Calculated properties

We ran PBEsol on the band of the Si-Cl stretch of Cl bonded to Si (one mode per cell) at the reacting site before the step Cl* + H* → HCl(g) (at the two atoms of one dimer (Si-Cl and C-H)) on otherwise clean Si(001)-(2×1) surface (supercell cross-section 2.4 nm²) and found that its mean internuclear distance r of the bonds taking part in the stretch is 2.080 Å. When the band of the C-H stretch of CH bonded to two C and Ru (4 modes per cell) at the reacting site after the step O-H* + Ru(EtCp)(dmpd) → O-Ru(EtCp)* + Hdmpd (dmpd = 2,4-dimethylpentadienyl) on hydroxylated monoclinic HfO₂(1̄11) slab carrying 2.3 bridging and 2.3 terminal OH groups per square nanometer (supercell cross-section 1.3 nm²) is calculated with r2SCAN+rVV10 (remark: the product may have lower forms), the mean internuclear distance r of the bonds taking part in the stretch is 1.082 Å and the bond-projected interatomic force constant in Cartesian coordinates is 33.4 eV/Å². When the band of the Si-O stretch of OH bonded to Si (mixed with the motion of the slab's own bonds; the higher in wavenumber of 2 such; 2 modes per cell) at the reacting site after the step Ru(chd)(CO)3 → Ru(chd)(CO)2* + CO (chd = 1,3-cyclohexadiene) on α-cristobalite SiO₂(101) surface with 4.9 single silanol groups per nm² (supercell cross-section 1.6 nm²) is calculated with rev-vdW-DF2 (remark: the product may have lower forms), the mean internuclear distance r of the bonds taking part in the stretch is 1.633 Å. We ran r2SCAN+rVV10 on the band of the C-H stretch of CH3 bonded to C (one mode per cell) at the reacting site after the step Hf(NEtMe)4 → Hf(NEtMe)3* + NEtMe* on clean (100) face of germanium with p(2×2)-ordered buckled dimers (supercell cross-section 1.3 nm²) (remark: the product may have lower forms) and found that its mean internuclear distance r of the bonds taking part in the stretch is 1.094 Å and its bond-projected interatomic force constant in Cartesian coordinates is 29.7 eV/Å². We ran rev-vdW-DF2 on the band of the symmetric Ru-C stretch of CH bonded to two C and Ru (one mode per cell) at the reacting site after the step RuCp2 → C10H9Ru* + H* (RuCp2 dissociates at a C-H bond of a ring) on p(2×2)-O on Ru(0001) at a quarter monolayer in hcp hollows (supercell cross-section 1.0 nm²) (remark: the product may have lower forms) and found that its mean internuclear distance r of the bonds taking part in the stretch is 2.193 Å. When the band of the C-H stretch of CH3 bonded to N (the 2nd highest in wavenumber of 3 such; one mode per cell) at the reacting site after the step N-H* + Hf(NMe2)4 → N-Hf(NMe2)3* + HNMe2 on NH₂/NH-terminated amorphous Si₃N₄ (4.3 NH₂/nm², 4.3 NH/nm²) (supercell cross-section 1.2 nm²) is calculated with rev-vdW-DF2 (remark: one small patch, and a learned potential made the glass; the product may have lower forms), the mean internuclear distance r of the bonds taking part in the stretch is 1.107 Å. When the band of the C-H stretch of CH3 bonded to Mo and Si (the lower in wavenumber of 2 such; 2 modes per cell) at the reacting site after the step SiMe3(NMe2) → SiMe3* + NMe2* on bare Mo(110) (1.1 nm² cell) is calculated with rev-vdW-DF2 (remark: the product may have lower forms), the mean internuclear distance r of the bonds taking part in the stretch is 1.137 Å.